{"compound": "Cd2TeO5", "space_group": "C2/c, monoclinic", "method": "r²SCAN", "energy above the convex hull of competing phases [meV atom⁻¹]": 13}
{"compound": "Li3Ta8Ru3Ir5Sn3Ge5", "space_group": "R3m, rhombohedral", "method": "r²SCAN", "remark": "with spin-orbit coupling", "energy above the convex hull of competing phases [meV atom⁻¹]": 31}
{"compound": "SrBeBiH", "space_group": "R-3m", "method": "r²SCAN", "energy above the convex hull of competing phases [meV atom⁻¹]": 41}
{"compound": "SnTa2O6", "space_group": "P-1, triclinic", "method": "r²SCAN", "energy above the convex hull of competing phases [meV atom⁻¹]": 96}
{"compound": "Ti(SO4)(OH)2", "space_group": "Pnma, orthorhombic", "method": "r²SCAN", "energy above the convex hull of competing phases [meV atom⁻¹]": 33}
{"compound": "PbYO", "space_group": "P4/nmm, tetragonal", "method": "r²SCAN", "energy above the convex hull of competing phases [meV atom⁻¹]": 6, "DOS at EF [per eV per atom]": 0.18}
{"compound": "Sc3ZrGaSi2Te", "space_group": "Cmcm", "method": "r2SCAN+rVV10", "energy above the convex hull of competing phases [meV atom⁻¹]": 42, "E_coh [eV/atom]": 5.18, "DOS at EF [per eV per atom]": 0.51}
{"compound": "Ir6Pt2B8IBr2", "space_group": "P-1, triclinic", "method": "r²SCAN", "energy above the convex hull of competing phases [meV atom⁻¹]": 43}
{"compound": "V19S36", "space_group": "P1, triclinic", "method": "r²SCAN", "energy above the convex hull of competing phases [meV atom⁻¹]": 24}
{"compound": "In2W2Mo3O10", "space_group": "P-1, triclinic", "method": "r²SCAN", "remark": "with spin-orbit coupling", "energy above the convex hull of competing phases [meV atom⁻¹]": 123}
{"compound": "Mg63Zn8GeN48", "space_group": "P3, trigonal", "method": "r²SCAN", "energy above the convex hull of competing phases [meV atom⁻¹]": 71}
{"compound": "Cd5Al4S11", "space_group": "C2", "method": "r2SCAN+rVV10", "energy above the convex hull of competing phases [meV atom⁻¹]": 20}